Computed values

RPBE on r2SCAN geometries predicts that Ru migration by the vacancy mechanism in TaN in P-62m (on Ta's site, paired with a vacancy of Ta) (remark: not checked against measurements; activation energies built on it missed their lab check) has a migration barrier (along [001]) of 3.20 eV, a upper bound on the migration barrier (in all three dimensions) of 4.42 eV and a top of the highest hop in which the guest moves (above the lowest guest-vacancy pair) of 1.59 eV.